Formula, Space group, Method, Calculated smallest direct gap [eV]
Al3BiLa2O9, No. 164, PBE0, 5.157